With MGGAC, we obtain for SrTaNO2 (I4cm) a direction-averaged hole mass mh (harmonic mean) of 0.524 m_0.
Calculations on Zr2S4Br3Cl (P1) with rev-vdW-DF2 yield a direction-averaged hole mass mh (harmonic mean) of 1.789 m_0.
Calculations on InGaAl2As2Sb2 (P2) with MS2 yield a direction-averaged hole mass mh (harmonic mean) of 0.165 m_0.
With r2SCAN meta-GGA, we obtain for Na4BaSb2 (R-3m) a direction-averaged hole mass mh (harmonic mean) of 0.566 m_0.
With HSE06 hybrid DFT, we obtain for Mg5NiO6 (C2/m) a direction-averaged hole mass mh (harmonic mean) of 1.294 m_0 and a largest single-site spin moment (m_max) of 1.730 Bohr magnetons.
With HLE17, we obtain for KNa2SbO4 (I-42m, no. 121) (remark: doubtful) a direction-averaged hole mass mh (harmonic mean) of 6.064 m_0.
With GGA-PBEsol, we obtain for Ba4BiAsO8 (Cmmm, no. 65) a direction-averaged hole mass mh (harmonic mean) of 1.160 m_0.
Calculations on potassium platinum telluride (K2PtTe2) (Cmc21, no. 36) with DFT-LDA (remark: doubtful) yield a direction-averaged hole mass mh (harmonic mean) of 1.661 m_0.
Calculations on HfSn2S2Se4 (P3m1, no. 156) with DFT-LDA (remark: doubtful: the gap is so narrow that the bands may be inverted) yield a direction-averaged hole mass mh (harmonic mean) of 0.236 m_0.
With r2SCAN meta-GGA, we obtain for Ti2Sn2TeS3Se4 (P1, no. 1) (remark: doubtful) a direction-averaged hole mass mh (harmonic mean) of 0.846 m_0.
With r2SCAN+D4, we obtain for ordered Mg0.8Zn0.2Se (R3m, no. 160) a direction-averaged hole mass mh (harmonic mean) of 0.531 m_0.
With GGA-PBEsol, we obtain for Sr2Hf3O8 (C2/m) a direction-averaged hole mass mh (harmonic mean) of 2.548 m_0, a VRH shear modulus G of 50.15 GPa, a Hill-averaged Young's modulus of 131.7 GPa, a νH of 0.313 and a speed of sound (longitudinal, polycrystalline) of 5.065 km/s.
Calculations on La4N2Te3 (C2/c, no. 15) with r2SCAN meta-GGA (remark: doubtful) yield a direction-averaged hole mass mh (harmonic mean) of 0.893 m_0.
With GGA-PBEsol, we obtain for Na2Ag2Br3I (P4/mmm, no. 123) a direction-averaged hole mass mh (harmonic mean) of 0.425 m_0, a VRH shear modulus G of 11.75 GPa, a Hill-averaged Young's modulus of 31.53 GPa, a maximum phonon frequency at Γ (simulation cell) of 209.1 1/cm, a νH of 0.342 and a speed of sound (longitudinal, polycrystalline) of 3.085 km/s.
Calculations on KCdSbI5Br (P1, no. 1) with GGA-PBEsol (remark: doubtful) yield a direction-averaged hole mass mh (harmonic mean) of 1.813 m_0.
With r2SCAN meta-GGA, we obtain for cesium potassium gold bromide (CsK2Au3Br6) (C2/m, no. 12) (remark: doubtful) a direction-averaged hole mass mh (harmonic mean) of 2.042 m_0.